According to DFT-PBEsol, Cs3RbAu2P2 (space group Pm) has a bulk modulus of 20 GPa.
According to HSEsol, La3Ga2 (space group I4/mmm) (-1.5% biaxial strain in the (001) plane) (remark: doubtful: it relaxed to a cell whose proportions differ from the given one's by over 8%; without LO-TO splitting) has a top optical phonon of 125 cm⁻¹.
According to DFT (r2SCAN), AlB3P2As2 (space group Cmm2) has a mean electron mass of 0.47 electron masses.
According to PBEsol+D3(BJ), triclinic Ag3SbS2TeSe (space group P1, triclinic) (remark: doubtful: it includes the strain energy of another functional's geometry) has an energy of mixing from Ag3SbS2Se2 and Ag3SbS2Te2 in the C2 structure of 1.289 meV/atom.
At the r2SCAN+SOC level, In4AlP4As (space group I-4m2) (at 1 GPa) shows a calculated smallest direct gap of 1.210 eV.
According to PET-MAD-S 1.6 (machine-learned potential), tetragonal ordered Cs0.5Rb0.5MgAs (space group P4mm, tetragonal) has a lowest optical phonon at the zone centre (negative if imaginary) of 61.99 cm⁻¹, a mean lattice thermal conductivity at 300 K of 2.317 W/(m K), a lattice thermal conductivity across the c axis at 300 K of 3.142 W/(m K), a lattice thermal conductivity along the c axis at 300 K of 0.666 W/(m K) and a mean lattice thermal conductivity at 300 K with a single isotope of each element of 2.354 W/(m K).
According to hybrid DFT (HSE06), tetragonal Cr2PtAu5 (space group I4/mmm, tetragonal) has an energy of formation of -0.16 eV per atom.
According to hybrid DFT (HSE06), monoclinic BaSr2NiS3O (space group C2/c, monoclinic) has a largest spin moment on one atom of 1.472 μB.
According to DFT (r2SCAN), BaCa2SeO6 (space group R-3) (+2% biaxial strain in the (0001) plane, other dimensions held) has an energy relative to the unstrained cell of 9.071 meV/atom and a mean in-plane stress, positive in tension of 4.831 GPa.
At the EAM (force field) level, orthorhombic Ti5AlMo3Ni3 (space group Cmm2, orthorhombic) shows a bulk modulus of 129 GPa.
At the SCAN+rVV10 level, monoclinic Cu2VTeS3 (space group Cm, monoclinic) shows an energy of formation of -0.53 eV per atom.
According to SevenNet-0+D3(BJ) (machine-learned potential), monoclinic InAl2As2P (space group Pm, monoclinic) has a shear modulus (Hill average) of 28.62 GPa, a Young's modulus (Hill average) of 75.66 GPa, a Poisson's ratio (Hill average) of 0.322, a Vickers hardness (empirical estimate) of 4.322 GPa, a longitudinal speed of sound in a polycrystal of 5.150 km/s and a transverse speed of sound in a polycrystal of 2.641 km/s.